DFT results

Calculations on Sr2Ir [Fm-3m] with r2SCAN meta-GGA yield an intraband plasma frequency of 3.37 eV, an rms band velocity at the Fermi level of 3.60 ×10⁵ m/s and a resistivity–mean free path product (ρλ) of 16.4 ×10⁻¹⁶ Ω m².
Calculations on AgPd8Ni2 [C2/m] with r2SCAN meta-GGA yield an intraband plasma frequency of 4.35 eV, an rms band velocity at the Fermi level of 3.91 ×10⁵ m/s, a resistivity–mean free path product (ρλ) of 13.7 ×10⁻¹⁶ Ω m², a ħω_p,min of 4.17 eV, a Drude plasma energy (maximum over directions) of 4.58 eV and a product of resistivity and electron mean free path along the most favourable axis of 12.9 ×10⁻¹⁶ Ω m².
Calculations on Al2Ir2Fe2TaTi [P-4m2] with r2SCAN meta-GGA yield an intraband plasma frequency of 2.99 eV, an rms band velocity at the Fermi level of 4.39 ×10⁵ m/s, a resistivity–mean free path product (ρλ) of 24.6 ×10⁻¹⁶ Ω m², a ħω_p,min of 0.65 eV, a Drude plasma energy (maximum over directions) of 3.63 eV and a product of resistivity and electron mean free path along the most favourable axis of 16.7 ×10⁻¹⁶ Ω m².
With r2SCAN meta-GGA, we obtain for La4ZnGaN [Cmcm] an intraband plasma frequency of 1.38 eV, an rms band velocity at the Fermi level of 2.98 ×10⁵ m/s, a resistivity–mean free path product (ρλ) of 83.0 ×10⁻¹⁶ Ω m², a ħω_p,min of 1.21 eV, a Drude plasma energy (maximum over directions) of 1.65 eV and a product of resistivity and electron mean free path along the most favourable axis of 67.5 ×10⁻¹⁶ Ω m².
Calculations on Fe6V5Nb [Cmmm] with r2SCAN meta-GGA yield an intraband plasma frequency of 4.11 eV, an rms band velocity at the Fermi level of 3.19 ×10⁵ m/s, a resistivity–mean free path product (ρλ) of 10.1 ×10⁻¹⁶ Ω m², a ħω_p,min of 3.99 eV, a Drude plasma energy (maximum over directions) of 4.33 eV and a product of resistivity and electron mean free path along the most favourable axis of 9.45 ×10⁻¹⁶ Ω m².
Calculations on Ni9CeSi2 [I41/amd] with r2SCAN meta-GGA yield an intraband plasma frequency of 2.72 eV, an rms band velocity at the Fermi level of 2.52 ×10⁵ m/s, a resistivity–mean free path product (ρλ) of 18.3 ×10⁻¹⁶ Ω m², a ħω_p,min of 1.85 eV, a Drude plasma energy (maximum over directions) of 3.91 eV and a product of resistivity and electron mean free path along the most favourable axis of 9.96 ×10⁻¹⁶ Ω m².
With r2SCAN meta-GGA, we obtain for Al20V2Er [Fd-3m] an intraband plasma frequency of 2.70 eV, an rms band velocity at the Fermi level of 3.76 ×10⁵ m/s and a resistivity–mean free path product (ρλ) of 28.4 ×10⁻¹⁶ Ω m².
With r2SCAN meta-GGA, we obtain for In5Cu2Hf4 [P2/m] an intraband plasma frequency of 2.91 eV, an rms band velocity at the Fermi level of 3.44 ×10⁵ m/s, a resistivity–mean free path product (ρλ) of 21.9 ×10⁻¹⁶ Ω m², a ħω_p,min of 2.20 eV, a Drude plasma energy (maximum over directions) of 3.70 eV and a product of resistivity and electron mean free path along the most favourable axis of 14.7 ×10⁻¹⁶ Ω m².
With r2SCAN meta-GGA, we obtain for As3P [Cmcm] an intraband plasma frequency of 2.67 eV, an rms band velocity at the Fermi level of 8.87 ×10⁵ m/s, a resistivity–mean free path product (ρλ) of 67.2 ×10⁻¹⁶ Ω m², a ħω_p,min of 1.67 eV, a Drude plasma energy (maximum over directions) of 3.92 eV and a product of resistivity and electron mean free path along the most favourable axis of 35.3 ×10⁻¹⁶ Ω m².
With r2SCAN meta-GGA, we obtain for Co3YSi2 [P6/mmm] an intraband plasma frequency of 4.23 eV, an rms band velocity at the Fermi level of 5.08 ×10⁵ m/s, a resistivity–mean free path product (ρλ) of 14.9 ×10⁻¹⁶ Ω m², a ħω_p,min of 2.61 eV, a Drude plasma energy (maximum over directions) of 6.34 eV and a product of resistivity and electron mean free path along the most favourable axis of 7.24 ×10⁻¹⁶ Ω m².
With r2SCAN meta-GGA, we obtain for Sc2CBi [P63/mmc] an intraband plasma frequency of 4.34 eV, an rms band velocity at the Fermi level of 7.02 ×10⁵ m/s, a resistivity–mean free path product (ρλ) of 22.2 ×10⁻¹⁶ Ω m², a ħω_p,min of 1.29 eV, a Drude plasma energy (maximum over directions) of 5.23 eV and a product of resistivity and electron mean free path along the most favourable axis of 15.6 ×10⁻¹⁶ Ω m².
Calculations on Ga4Pt3ScLa2 [P-4m2] with r2SCAN meta-GGA yield an intraband plasma frequency of 3.97 eV, an rms band velocity at the Fermi level of 4.60 ×10⁵ m/s, a resistivity–mean free path product (ρλ) of 15.5 ×10⁻¹⁶ Ω m², a ħω_p,min of 2.01 eV, a Drude plasma energy (maximum over directions) of 4.65 eV and a product of resistivity and electron mean free path along the most favourable axis of 11.5 ×10⁻¹⁶ Ω m².
Calculations on LaPdGa2 [Cmmm] with r2SCAN meta-GGA yield an intraband plasma frequency of 4.31 eV, an rms band velocity at the Fermi level of 5.43 ×10⁵ m/s, a resistivity–mean free path product (ρλ) of 14.9 ×10⁻¹⁶ Ω m², a ħω_p,min of 2.40 eV, a Drude plasma energy (maximum over directions) of 5.04 eV and a product of resistivity and electron mean free path along the most favourable axis of 11.1 ×10⁻¹⁶ Ω m².
With r2SCAN+rVV10, we obtain for TiSbS4 [C2/m] an intraband plasma frequency of 2.86 eV, an rms band velocity at the Fermi level of 4.48 ×10⁵ m/s, a resistivity–mean free path product (ρλ) of 30.3 ×10⁻¹⁶ Ω m², a ħω_p,min of 0.96 eV, a Drude plasma energy (maximum over directions) of 4.07 eV and a product of resistivity and electron mean free path along the most favourable axis of 17.5 ×10⁻¹⁶ Ω m².
Calculations on Ir3TbB2 [P6/mmm] with r2SCAN meta-GGA yield an intraband plasma frequency of 4.27 eV, an rms band velocity at the Fermi level of 5.81 ×10⁵ m/s, a resistivity–mean free path product (ρλ) of 16.8 ×10⁻¹⁶ Ω m², a ħω_p,min of 3.34 eV, a Drude plasma energy (maximum over directions) of 5.70 eV and a product of resistivity and electron mean free path along the most favourable axis of 9.96 ×10⁻¹⁶ Ω m².
Calculations on SrZn2 [P6/mmm] with r2SCAN meta-GGA yield an intraband plasma frequency of 5.95 eV, an rms band velocity at the Fermi level of 7.00 ×10⁵ m/s, a resistivity–mean free path product (ρλ) of 10.6 ×10⁻¹⁶ Ω m², a ħω_p,min of 5.34 eV, a Drude plasma energy (maximum over directions) of 6.24 eV and a product of resistivity and electron mean free path along the most favourable axis of 10.1 ×10⁻¹⁶ Ω m².
Calculations on HfZr2NiCu2In3 [Amm2] with r2SCAN meta-GGA yield an intraband plasma frequency of 2.39 eV, an rms band velocity at the Fermi level of 3.10 ×10⁵ m/s, a resistivity–mean free path product (ρλ) of 29.1 ×10⁻¹⁶ Ω m², a ħω_p,min of 1.80 eV, a Drude plasma energy (maximum over directions) of 3.19 eV and a product of resistivity and electron mean free path along the most favourable axis of 16.4 ×10⁻¹⁶ Ω m².
Calculations on Co7Hf2 [Fmmm] with r2SCAN meta-GGA yield an intraband plasma frequency of 3.32 eV, an rms band velocity at the Fermi level of 2.43 ×10⁵ m/s, a resistivity–mean free path product (ρλ) of 13.8 ×10⁻¹⁶ Ω m², a ħω_p,min of 2.47 eV, a Drude plasma energy (maximum over directions) of 3.80 eV and a product of resistivity and electron mean free path along the most favourable axis of 11.5 ×10⁻¹⁶ Ω m².
With r2SCAN meta-GGA, we obtain for BiTiSb [Ima2] an intraband plasma frequency of 1.80 eV, an rms band velocity at the Fermi level of 3.48 ×10⁵ m/s, a resistivity–mean free path product (ρλ) of 56.7 ×10⁻¹⁶ Ω m², a ħω_p,min of 1.61 eV, a Drude plasma energy (maximum over directions) of 2.11 eV and a product of resistivity and electron mean free path along the most favourable axis of 40.6 ×10⁻¹⁶ Ω m².
Calculations on ZnPt9Sb2 [P4/mmm] with r2SCAN meta-GGA yield an intraband plasma frequency of 2.34 eV, an rms band velocity at the Fermi level of 2.96 ×10⁵ m/s, a resistivity–mean free path product (ρλ) of 28.8 ×10⁻¹⁶ Ω m², a ħω_p,min of 2.02 eV, a Drude plasma energy (maximum over directions) of 2.48 eV and a product of resistivity and electron mean free path along the most favourable axis of 26.1 ×10⁻¹⁶ Ω m².
With r2SCAN meta-GGA, we obtain for Al5Ga4Zn2 [P-1] an intraband plasma frequency of 8.22 eV, an rms band velocity at the Fermi level of 11.4 ×10⁵ m/s, a resistivity–mean free path product (ρλ) of 8.91 ×10⁻¹⁶ Ω m², a ħω_p,min of 7.59 eV, a Drude plasma energy (maximum over directions) of 8.63 eV and a product of resistivity and electron mean free path along the most favourable axis of 8.39 ×10⁻¹⁶ Ω m².
Calculations on Ga2ZnFeSr [P4/mmm] with r2SCAN meta-GGA yield an intraband plasma frequency of 1.23 eV, an rms band velocity at the Fermi level of 3.25 ×10⁵ m/s, a resistivity–mean free path product (ρλ) of 117 ×10⁻¹⁶ Ω m², a ħω_p,min of 1.03 eV, a Drude plasma energy (maximum over directions) of 1.32 eV and a product of resistivity and electron mean free path along the most favourable axis of 104 ×10⁻¹⁶ Ω m².
With r2SCAN meta-GGA, we obtain for Ga2Mg6Ca [P4/mmm] an intraband plasma frequency of 5.31 eV, an rms band velocity at the Fermi level of 8.50 ×10⁵ m/s, a resistivity–mean free path product (ρλ) of 15.7 ×10⁻¹⁶ Ω m², a ħω_p,min of 4.72 eV, a Drude plasma energy (maximum over directions) of 5.58 eV and a product of resistivity and electron mean free path along the most favourable axis of 14.7 ×10⁻¹⁶ Ω m².
With r2SCAN meta-GGA, we obtain for Pt5CoFe6 [Immm] an intraband plasma frequency of 5.56 eV, an rms band velocity at the Fermi level of 4.76 ×10⁵ m/s, a resistivity–mean free path product (ρλ) of 11.0 ×10⁻¹⁶ Ω m², a ħω_p,min of 5.39 eV, a Drude plasma energy (maximum over directions) of 5.65 eV and a product of resistivity and electron mean free path along the most favourable axis of 9.33 ×10⁻¹⁶ Ω m².
Calculations on GaCu4Te5 [R3m] with r2SCAN+rVV10 yield an intraband plasma frequency of 3.58 eV, an rms band velocity at the Fermi level of 4.70 ×10⁵ m/s, a resistivity–mean free path product (ρλ) of 19.1 ×10⁻¹⁶ Ω m², a ħω_p,min of 1.93 eV, a Drude plasma energy (maximum over directions) of 4.17 eV and a product of resistivity and electron mean free path along the most favourable axis of 14.4 ×10⁻¹⁶ Ω m².
Calculations on RbMnThS3 [Cmcm] with r2SCAN+rVV10 yield an intraband plasma frequency of 1.23 eV, an rms band velocity at the Fermi level of 2.77 ×10⁵ m/s, a resistivity–mean free path product (ρλ) of 101 ×10⁻¹⁶ Ω m², a ħω_p,min of 0.25 eV, a Drude plasma energy (maximum over directions) of 1.90 eV and a product of resistivity and electron mean free path along the most favourable axis of 48.0 ×10⁻¹⁶ Ω m².
With r2SCAN meta-GGA, we obtain for MoNi6Al [P4/mmm] an intraband plasma frequency of 2.77 eV, an rms band velocity at the Fermi level of 1.96 ×10⁵ m/s, a resistivity–mean free path product (ρλ) of 15.0 ×10⁻¹⁶ Ω m², a ħω_p,min of 2.23 eV, a Drude plasma energy (maximum over directions) of 3.01 eV and a product of resistivity and electron mean free path along the most favourable axis of 12.2 ×10⁻¹⁶ Ω m².
Calculations on MoNb2S6 [C2/m] with r2SCAN+rVV10 yield an intraband plasma frequency of 1.55 eV, an rms band velocity at the Fermi level of 2.49 ×10⁵ m/s, a resistivity–mean free path product (ρλ) of 55.8 ×10⁻¹⁶ Ω m², a ħω_p,min of 0.90 eV, a Drude plasma energy (maximum over directions) of 2.25 eV and a product of resistivity and electron mean free path along the most favourable axis of 28.2 ×10⁻¹⁶ Ω m².
With r2SCAN meta-GGA, we obtain for Pt6Y5 [Cmmm] an intraband plasma frequency of 3.52 eV, an rms band velocity at the Fermi level of 4.28 ×10⁵ m/s, a resistivity–mean free path product (ρλ) of 18.7 ×10⁻¹⁶ Ω m², a ħω_p,min of 2.84 eV, a Drude plasma energy (maximum over directions) of 4.03 eV and a product of resistivity and electron mean free path along the most favourable axis of 15.1 ×10⁻¹⁶ Ω m².
With r2SCAN meta-GGA, we obtain for Zn4HfSc [Pmmm] an intraband plasma frequency of 4.70 eV, an rms band velocity at the Fermi level of 4.73 ×10⁵ m/s, a resistivity–mean free path product (ρλ) of 11.3 ×10⁻¹⁶ Ω m², a ħω_p,min of 3.93 eV, a Drude plasma energy (maximum over directions) of 5.90 eV and a product of resistivity and electron mean free path along the most favourable axis of 7.52 ×10⁻¹⁶ Ω m².
With r2SCAN meta-GGA, we obtain for CoVY2Si2C [Cm] an intraband plasma frequency of 1.63 eV, an rms band velocity at the Fermi level of 1.93 ×10⁵ m/s, a resistivity–mean free path product (ρλ) of 38.7 ×10⁻¹⁶ Ω m², a ħω_p,min of 1.01 eV, a Drude plasma energy (maximum over directions) of 2.01 eV and a product of resistivity and electron mean free path along the most favourable axis of 26.7 ×10⁻¹⁶ Ω m².
With r2SCAN meta-GGA, we obtain for Au2CuBa3 [Pnma] an intraband plasma frequency of 1.93 eV, an rms band velocity at the Fermi level of 2.52 ×10⁵ m/s, a resistivity–mean free path product (ρλ) of 36.0 ×10⁻¹⁶ Ω m², a ħω_p,min of 1.51 eV, a Drude plasma energy (maximum over directions) of 2.40 eV and a product of resistivity and electron mean free path along the most favourable axis of 26.3 ×10⁻¹⁶ Ω m².